When the (10-10) surface of KYTe2 in R-3m, rhombohedral (7.7 Å thin film) is calculated with sX-LDA, the electron affinity (EA) is 4.16 eV.
When the (100) surface of η-uranyl oxide (7.8 Å thin film) is calculated with HSE06, the electron affinity (EA) is 4.38 eV.
We ran PBEsol on P substituting for As in a sheet of InAsS3 (1 in 4) and found that its electron affinity (EA) is 4.82 eV.
We ran r2SCAN on the (100) surface of SrMgSn in Pnma (16.2 Å film) and found that its electron affinity (EA) is 4.18 eV.
We ran r2SCAN on a 2D sheet of BiSF (remark: doubtful) and found that its electron affinity (EA) is 5.00 eV.
We ran vdW-DF on a (100)-oriented film of Mg2TaN3 (~10 Å slab cut parallel to {11-20} of the hexagonal parent structure, with Zn occupying the outermost Mg sites) and found that its electron affinity (EA) is 3.34 eV.
We ran PBEsol on the (001) surface of Ga2Al5N7 in C2/m, monoclinic (12.8 Å thin film) and found that its electron affinity (EA) is 3.35 eV.
When the (100) surface of Mg2AgAlSe4 in I-42m, tetragonal (5.9 Å thin film) is calculated with HSEsol, the electron affinity (EA) is 4.24 eV.
We ran LDA on the (010) surface of ordered Sc0.6Ga0.4N in Immm, orthorhombic (8.9 Å thin film) and found that its electron affinity (EA) is 3.73 eV.
When the (11-20) surface of dicalcium nitride hydride in R-3m, rhombohedral (3.5 Å thin film) is calculated with HSE06, the electron affinity (EA) is 1.02 eV.
We ran LDA on the (010) surface of barium magnesium tetrafluoride in Cmcm, orthorhombic (21.6 Å thin film) and found that its electron affinity (EA) is 2.09 eV.
When the (110) surface of ordered GeS0.5Te0.5 in P2_1/m, monoclinic (16.4 Å thin film) is calculated with PBEsol, the electron affinity (EA) is 4.33 eV.